Simulation summary

Calculations on vanadium on the Hf site (4-fold site) in Sn$_2$AgIrHf$_2$ (R3m, rhombohedral) (1 in every 8 substituted) with DFT (LDA) (remark: doubtful) yield a net magnetic moment of the simulation cell (spin only) of 1.001 μB and a max. atomic spin moment m$_s$ of 1.242 μB.
With DFT-PBEsol, we obtain for $\mathrm{N_{C}}$ (next to 1 Si) in ZrSiC$_2$ (R3m, rhombohedral) ((0001) biaxial strain ε$_∥$ = +3.6% (ordered-cell indexing), 1 of 14 sublattice sites) (remark: doubtful: the moment doesn't fit the electron count, so bands are partly filled on this k-mesh) a net magnetic moment of the simulation cell (spin only) of 0.555 μB and a max. atomic spin moment m$_s$ of 0.031 μB.
Calculations on a neutral Ge vacancy in wurtzite SiGe (P63mc) (48-atom cell) with DFT-PBE (remark: doubtful) yield a net magnetic moment of the simulation cell (spin only) of 0.235 μB and a max. atomic spin moment m$_s$ of 0.015 μB.
Calculations on Cd substituting for Bi (site 2 of 2) in ScBi2FeO6 (R3) (1 in 6) with DFT (LDA) yield a net magnetic moment of the simulation cell (spin only) of 14 μB and a max. atomic spin moment m$_s$ of 4.056 μB.
With DFT-r2SCAN, we obtain for $\mathrm{S_{N}}$ (site 2 of 8) in TiGe$_3$Si$_2$N$_8$ (Pm, monoclinic) (1 in every 24 substituted) a net magnetic moment of the simulation cell (spin only) of 1 μB and a max. atomic spin moment m$_s$ of 0.325 μB.
With DFT-PBE, we obtain for $\mathrm{P_{O}}$ (site 5 of 6) in ordered KTa$_{0.5}$Nb$_{0.5}$O$_3$ (Pm, monoclinic) (doped with 8.33% phosphorus) (remark: doubtful: the moment doesn't fit the electron count, so bands are partly filled on this k-mesh) a net magnetic moment of the simulation cell (spin only) of 0.881 μB and a max. atomic spin moment m$_s$ of 0.774 μB.
Calculations on $\mathrm{O_{F}}$ in LiF$_2$H (R-3m, rhombohedral) (1 in every 16 substituted) with PBE+D3 yield a net magnetic moment of the simulation cell (spin only) of 1 μB and a max. atomic spin moment m$_s$ of 0.829 μB.
Calculations on $\mathrm{O_{i}}$[0] in Ag$_2$ReCl$_6$ (R-3, rhombohedral) (calculated in a cell of 36 atoms) with DFT-PBE (remark: not the ground state) yield a net magnetic moment of the simulation cell (spin only) of 9.999 μB and a max. atomic spin moment m$_s$ of 2.492 μB.
Calculations on a neutral Cd vacancy (site 3 of 4) in Cd4Zn2SSe5 (P3m1) (36-atom cell) with DFT-PBEsol (remark: doubtful: the moment doesn't fit the electron count, so bands are partly filled on this k-mesh) yield a net magnetic moment of the simulation cell (spin only) of 0.634 μB and a max. atomic spin moment m$_s$ of 0.060 μB.
With DFT-HSE06, we obtain for $\mathrm{Pb_{In}}$ in GaInS$_3$ (R3c, rhombohedral) (1 in every 6 substituted) (remark: doubtful) a net magnetic moment of the simulation cell (spin only) of 0.500 μB and a max. atomic spin moment m$_s$ of 0.085 μB.
With DFT-PBEsol, we obtain for $\mathrm{Ga_{Ge}}$ in GeSi$_2$N$_4$ (P2$_1$/m, monoclinic) (1 in every 4 substituted) (remark: doubtful: the moment doesn't fit the electron count, so bands are partly filled on this k-mesh) a net magnetic moment of the simulation cell (spin only) of 0.688 μB and a max. atomic spin moment m$_s$ of 0.136 μB.
With DFT-PBE, we obtain for $\mathrm{As_{i}}$[0] in ordered AlP$_{0.2}$As$_{0.8}$ (P1, triclinic) (calculated in a cell of 30 atoms) a net magnetic moment of the simulation cell (spin only) of 1 μB and a max. atomic spin moment m$_s$ of 0.220 μB.
With MS2, we obtain for $\mathrm{V_{Ga}}$[0] (site 4 of 5) in Ga$_5$InAs$_6$ (P1, triclinic) (calculated in a cell of 24 atoms) (remark: doubtful: the moment doesn't fit the electron count, so bands are partly filled on this k-mesh) a net magnetic moment of the simulation cell (spin only) of 0.545 μB and a max. atomic spin moment m$_s$ of 0.091 μB.
Calculations on $\mathrm{Fe_{Ge}}$ in ZnGeN$_2$ (P3m1, trigonal) (1 in every 9 substituted) with DFT-PBEsol (remark: doubtful: the moment doesn't fit the electron count, so bands are partly filled on this k-mesh) yield a net magnetic moment of the simulation cell (spin only) of 4.267 μB and a max. atomic spin moment m$_s$ of 3.513 μB.
With r2SCAN+D3(BJ), we obtain for a neutral In-on-P antisite in InAl2As2P (P3m1) (54-atom cell) (remark: doubtful) a net magnetic moment of the simulation cell (spin only) of 0.500 μB and a max. atomic spin moment m$_s$ of 0.035 μB.
With PBE+D3(BJ), we obtain for Cl substituting for Se (site 2 of 5) in Hf3ZrSe5Te3 (Pm) (1 in 10) (remark: doubtful) a net magnetic moment of the simulation cell (spin only) of 0.380 μB and a max. atomic spin moment m$_s$ of 0.067 μB.